LAK with a full core hole on r²SCAN geometries run on a-InGaZnO4 obtained at a quenching rate of 3 K ps⁻¹, O atom (neighbours Ga at 2.00 Å (which has 5 O), Zn at 2.10 Å (4 O), In at 2.14 Å (5 O), In at 2.43 Å (6 O); 1.91 Å from the defect) at an O vacancy (charge +2; the missing O was bonded to 2 In and 2 Ga; nearest metals Ga at 2.0 Å, Ga at 2.3 Å, In at 2.5 Å, In at 2.5 Å and Ga at 3.0 Å) (remark: such values missed their lab check; a learned potential made the glass) finished: shift of the onset of the O K-edge absorption (relative to the same atom without the defect) = 0.01 eV, shift of the centroid of the O K-edge absorption (relative to the same atom without the defect) = -0.05 eV